DFT results

| crystal | case | theory | remark | result |
|---|---|---|---|---|
| antiparallel bilayer of WSe2 in AbA BaB stacking | stacking notation starts at the bottom, capitals mark anions | rev-vdW-DF2 with spin-orbit coupling | not checked against measurements | absolute K-point VBM position (referenced to the vacuum above) -5.092 eV; contribution of layer 1 from the bottom to the valence band maximum 50 %; contribution of layer 2 from the bottom to the valence band maximum 50 %; conduction band edge at a fraction 0.53 of the path from Γ to K with respect to the vacuum level above the slab -3.951 eV; layer 1 character of the conduction-band minimum (bottom layer = 1) 50 %; layer 2 character of the conduction-band minimum (bottom layer = 1) 50 % |
| a 4-layer stack of WS2 in AbA CaC AbA BaB stacking | sites lettered from the bottom, anions in capitals | HSE06 on r²SCAN+rVV10 geometries | not checked against measurements | VB edge position at Γ relative to E_vac on the upper side -5.574 eV; contribution of layer 1 from the bottom to the valence band maximum 10 %; contribution of layer 2 from the bottom to the valence band maximum 37 %; contribution of layer 3 from the bottom to the valence band maximum 42 %; contribution of layer 4 from the bottom to the valence band maximum 12 %; CBM at K vs. vacuum (top surface) -3.854 eV |
| a parallel bilayer of MoS2 in AbA BcB stacking | under a vertical pressure of 8 GPa, sites lettered from the bottom, anions in capitals | r²SCAN+rVV10 | not checked against measurements | VB edge position at Γ relative to E_vac on the upper side -5.299 eV; contribution of layer 1 from the bottom to the valence band maximum 45 %; contribution of layer 2 from the bottom to the valence band maximum 55 %; CBM at K vs. vacuum (top surface) -4.602 eV; layer 1 character of the conduction-band minimum (bottom layer = 1) 100 %; layer 2 character of the conduction-band minimum (bottom layer = 1) 0.00 % |